Computed values

Calculations on the reaction Rh(acac)(cod)(g) → Rh(s) + 11/2 C2H2(g) + 2 CO(g) + 4 H2(g) (acac: acetylacetonate, cod: 1,5-cyclooctadiene) with rev-vdW-DF2 (remark: this method missed its lab check, putting depositions too far uphill) yield a ΔE_rxn (electronic) of 16.73 eV, a Δ_rG at 200 °C, p_i = 1 bar for every gas of 7.42 eV, a Δ_rG at 300 °C, p_i = 1 bar for every gas of 5.79 eV and a Δ_rG at 400 °C, p_i = 1 bar for every gas of 4.16 eV. With optB88-vdW//rev-vdW-DF2, we obtain for the reaction 4 TiCpCl3(g) + 30 H2(g) → Ti(s) + 3 TiCl4(g) + 20 CH4(g) (remark: this method missed its lab check, putting depositions too far uphill) a ΔE_rxn (electronic) of -18.78 eV, a Δ_rG at 200 °C, p_i = 1 bar for every gas of -9.14 eV, a Δ_rG at 300 °C, p_i = 1 bar for every gas of -8.05 eV and a Δ_rG at 400 °C, p_i = 1 bar for every gas of -6.86 eV. Calculations on the reaction Ru(hfac)2(CO)2(g) + 6 HCOOH(g) → Ru(s) + 18 CO(g) + H2(g) + 12 HF(g) (hfac: hexafluoroacetylacetonate) with r2SCAN+rVV10//rev-vdW-DF2 (remark: this method missed its lab check, putting depositions too far uphill) yield a ΔE_rxn (electronic) of 16.73 eV, a Δ_rG at 200 °C, p_i = 1 bar for every gas of -2.83 eV, a Δ_rG at 300 °C, p_i = 1 bar for every gas of -6.49 eV and a Δ_rG at 400 °C, p_i = 1 bar for every gas of -10.15 eV. Calculations on the reaction Co(acac)3(g) + SiH4(g) → CoSi(s) + 9/2 C2H4(g) + 6 CO(g) + 7/2 H2(g) (acac: acetylacetonate) with RPBE//rev-vdW-DF2 (remark: this method missed its lab check, putting depositions too far uphill) yield a ΔE_rxn (electronic) of 6.98 eV, a Δ_rG at 200 °C, p_i = 1 bar for every gas of -2.92 eV, a Δ_rG at 300 °C, p_i = 1 bar for every gas of -4.74 eV and a Δ_rG at 400 °C, p_i = 1 bar for every gas of -6.54 eV. Calculations on the reaction WCl6(g) + 3 chd(g) → W(s) + 3 C6H6(g) + 6 HCl(g) (chd: 1,3-cyclohexadiene) with optB88-vdW//rev-vdW-DF2 (remark: this method missed its lab check, putting depositions too far uphill) yield a ΔE_rxn (electronic) of 1.01 eV, a Δ_rG at 200 °C, p_i = 1 bar for every gas of -2.77 eV, a Δ_rG at 300 °C, p_i = 1 bar for every gas of -3.43 eV and a Δ_rG at 400 °C, p_i = 1 bar for every gas of -4.10 eV. Calculations on the reaction 5 Ni2Al3(s) + Ni(iPr-amd)2(g) → 11 NiAl(s) + 4 AlN(s) + 15/2 C(s) + 17/2 CH4(g) (iPr-amd: N,N'-diisopropylacetamidinate) with RPBE//rev-vdW-DF2 (remark: this method missed its lab check, putting depositions too far uphill) yield a ΔE_rxn (electronic) of -14.46 eV, a Δ_rG at 200 °C, p_i = 1 bar for every gas of -19.77 eV, a Δ_rG at 300 °C, p_i = 1 bar for every gas of -20.70 eV and a Δ_rG at 400 °C, p_i = 1 bar for every gas of -21.61 eV. Calculations on the reaction CoCp2(g) + 2 SiH4(g) → CoSi2(s) + 2 CpH(g) + 3 H2(g) with r2SCAN+rVV10//rev-vdW-DF2 (remark: this method missed its lab check, putting depositions too far uphill) yield a ΔE_rxn (electronic) of -1.90 eV, a Δ_rG at 200 °C, p_i = 1 bar for every gas of -2.89 eV, a Δ_rG at 300 °C, p_i = 1 bar for every gas of -3.11 eV and a Δ_rG at 400 °C, p_i = 1 bar for every gas of -3.32 eV. With optB88-vdW//rev-vdW-DF2, we obtain for the reaction Ni(Me-amd)2(g) + 8 O3(g) → Ni(s) + 4 CO2(g) + 4 HCN(g) + 7 H2(g) + 8 O2(g) (Me-amd: N,N'-dimethylacetamidinate) (remark: this method missed its lab check, putting depositions too far uphill) a ΔE_rxn (electronic) of -20.33 eV, a Δ_rG at 200 °C, p_i = 1 bar for every gas of -30.93 eV, a Δ_rG at 300 °C, p_i = 1 bar for every gas of -32.82 eV and a Δ_rG at 400 °C, p_i = 1 bar for every gas of -34.71 eV. Calculations on the reaction Ta(CH3)3Cl2(g) + (CH3)3CNH2(g) → TaN(s) + 5/4 CH2CCH2(g) + 13/4 CH4(g) + 2 HCl(g) with optB88-vdW//rev-vdW-DF2 (remark: this method missed its lab check, putting depositions too far uphill) yield a ΔE_rxn (electronic) of 0.70 eV, a Δ_rG at 200 °C, p_i = 1 bar for every gas of -2.37 eV, a Δ_rG at 300 °C, p_i = 1 bar for every gas of -2.92 eV and a Δ_rG at 400 °C, p_i = 1 bar for every gas of -3.46 eV. Calculations on the reaction 21/5 CuAl(s) + [CuI]3(g) → 4/5 Cu9Al4(s) + AlI3(s) with r2SCAN+rVV10//rev-vdW-DF2 (remark: this method missed its lab check, putting depositions too far uphill) yield a ΔE_rxn (electronic) of -4.36 eV, a Δ_rG at 200 °C, p_i = 1 bar for every gas of -3.38 eV, a Δ_rG at 300 °C, p_i = 1 bar for every gas of -3.19 eV and a Δ_rG at 400 °C, p_i = 1 bar for every gas of -3.01 eV. Calculations on the reaction Ti(CH3)2Cp2(g) + 1/2 Si2Cl6(g) + 11/2 H2(g) → TiSi(s) + 6 C2H4(g) + 3 HCl(g) with r2SCAN+rVV10//rev-vdW-DF2 (remark: this method missed its lab check, putting depositions too far uphill) yield a ΔE_rxn (electronic) of 3.58 eV, a Δ_rG at 200 °C, p_i = 1 bar for every gas of 1.85 eV, a Δ_rG at 300 °C, p_i = 1 bar for every gas of 1.40 eV and a Δ_rG at 400 °C, p_i = 1 bar for every gas of 0.97 eV. Calculations on the gas-to-solid reaction forming one MoSi2(s) from MoCl5(g) and 39/4 SiH2I2(g), with 5/4 SiCl4(g), 13/2 SiHI3(g) and 13/2 H2(g) as by-products with optB88-vdW//rev-vdW-DF2 (remark: this method missed its lab check, putting depositions too far uphill) yield a ΔE_rxn (electronic) of -4.53 eV, a Δ_rG at 200 °C, p_i = 1 bar for every gas of -5.80 eV, a Δ_rG at 300 °C, p_i = 1 bar for every gas of -6.03 eV and a Δ_rG at 400 °C, p_i = 1 bar for every gas of -6.27 eV. Calculations on the reaction Sc(Me-amd)3(g) + SiH3Cl(g) → ScSi(s) + 3 C2H4(g) + 6 HCN(g) + 11/2 H2(g) + HCl(g) (Me-amd: N,N'-dimethylacetamidinate) with optB88-vdW//rev-vdW-DF2 (remark: this method missed its lab check, putting depositions too far uphill) yield a ΔE_rxn (electronic) of 15.01 eV, a Δ_rG at 200 °C, p_i = 1 bar for every gas of 4.21 eV, a Δ_rG at 300 °C, p_i = 1 bar for every gas of 2.31 eV and a Δ_rG at 400 °C, p_i = 1 bar for every gas of 0.41 eV. Calculations on the reaction 2 MoCl5(g) + 10/3 (CH3)3CNH2(g) → Mo2N(s) + 10/3 CH3C(CH2)CH3(g) + 7/6 N2(g) + 10 HCl(g) with rev-vdW-DF2 (remark: this method missed its lab check, putting depositions too far uphill) yield a ΔE_rxn (electronic) of 5.32 eV, a Δ_rG at 200 °C, p_i = 1 bar for every gas of -2.09 eV, a Δ_rG at 300 °C, p_i = 1 bar for every gas of -3.36 eV and a Δ_rG at 400 °C, p_i = 1 bar for every gas of -4.63 eV. Calculations on the reaction Ti(N(CH3)2)4(g) + 7 AlH3(N(CH3)3)(g) → Al3Ti(s) + 4 AlH2(N(CH3)2)(g) + 7 N(CH3)3(g) + 13/2 H2(g) with optB88-vdW//rev-vdW-DF2 (remark: this method missed its lab check, putting depositions too far uphill) yield a ΔE_rxn (electronic) of 3.12 eV, a Δ_rG at 200 °C, p_i = 1 bar for every gas of -3.10 eV, a Δ_rG at 300 °C, p_i = 1 bar for every gas of -4.28 eV and a Δ_rG at 400 °C, p_i = 1 bar for every gas of -5.47 eV. With optB88-vdW//rev-vdW-DF2, we obtain for the reaction 2 NiCp(NO)(g) + 15/2 Al(CH3)2Cl(g) → Ni2Al3(s) + 2 AlCp(g) + 5/2 AlCl3(g) + 2 CO(g) + 3 H2(g) + N2(g) + 13 CH3(g) (remark: this method missed its lab check, putting depositions too far uphill) a ΔE_rxn (electronic) of 22.19 eV, a Δ_rG at 200 °C, p_i = 1 bar for every gas of 12.08 eV, a Δ_rG at 300 °C, p_i = 1 bar for every gas of 10.36 eV and a Δ_rG at 400 °C, p_i = 1 bar for every gas of 8.65 eV.